Calculations on interstitial lithium (Li_i) in zinc-blende BAs with DD-RSH-CAM + a hydrogenic model with r2SCAN's band mass (remark: a lower state may be missing; this method missed its lab check) yield a (+/0) level relative to the valence band maximum of 1.75 eV and a (+/0) level's depth below the conduction band minimum of 0.05 eV.
With CCSD(T)//ωB97X-D3(BJ), we obtain for the gas-phase dissociative ionization e⁻ + BEt → B⁺ + C2H5 + 2 e⁻ (remark: not checked against measurements) a thermochemical onset at 0 K of 11.93 eV.
Calculations on Ga migration by the vacancy mechanism in Cu in Fm-3m (path: the lowest for long-range travel, on Cu's site, paired with a vacancy of Cu) with r2SCAN meta-GGA (remark: a rival form or path lies close; the same calculation in PBEsol missed its lab check) yield a lowest principal component of the activation elastic dipole tensor, transition state minus the orientation average of the ground state (positive if the crystal expands) of -0.5 eV, a middle principal value of the elastic dipole difference between the transition state and the orientational average of the ground state, positive for expansion of 0.1 eV and a largest eigenvalue of ΔPij = Pij(saddle) − ⟨Pij(ground state)⟩ averaged over orientations (positive for lattice expansion) of 5.7 eV.
With optB88-vdW//rev-vdW-DF2, we obtain for the C2H4 + O → CH2CH + OH reaction with all species adsorbed on Rh(111) (remark: the same calculation in rev-vdW-DF2 missed its lab check) a barrier height from the separately adsorbed reactants of 1.53 eV.
With r2SCAN + harmonic transition-state theory, we obtain for trivalent Si center back-bonded to two Si atoms and one O atom near the Si(001)/SiO2 interface (1.2 Å into the Si from interface 1, total charge 0, reaction: Si-H → H in one of that atom's back bonds) (remark: one path at one site in one model; only H's modes are counted; no tunnelling; the same calculation in HSE06 missed its lab check) a KIE (kH/kD) of the forward reaction at 125 °C of 1.8 and a KIE (kH/kD) of the forward reaction at 400 °C of 1.6.
With r2SCAN meta-GGA, we obtain for an extra La atom in OSG (SiCOH) with a CH3:Si ratio of 1:3 (total charge +1, EF halfway between the band edges, sample mean over cells with the metal at each cell's lowest-energy site) (remark: not checked against measurements; the glass is a bond-switching model) a solution energy relative to bulk La of -1.28 eV and an E_sol (ref. free La atom) of -5.21 eV.
Calculations on the gas-phase dissociative electron attachment e⁻ + InCl(NEtMe) → In(NEtMe)⁻ + Cl with r2SCAN-D4//ωB97X-D3(BJ) (remark: not checked against measurements) yield a thermochemical onset at 0 K of 2.38 eV.
With r2SCAN meta-GGA, we obtain for an O atom (bonded to 1 In and 3 Zn; 3.38 Å from the defect) at interstitial H (charge -1; as a hydroxyl; nearest metals Zn at 2.2 Å, Zn at 2.4 Å, Zn at 2.4 Å, Ga at 2.6 Å and In at 2.9 Å) in amorphous In-Ga-Zn oxide (In:Ga:Zn = 1:1:4) (remark: not checked against measurements; a learned potential made the glass; it may ionize in a larger cell; metals trap two of the electrons, and in HSE06 such forms are almost never as stable as charge +1; without the cell's charged background, about 0.2 eV higher per unit of positive charge; with the core hole its sign may differ) a ΔEB(O 1s, initial state) with respect to the pristine-film O average of -0.12 eV and an O 1s binding energy shift in the initial-state approximation, relative to the same atom without the defect of 0.17 eV.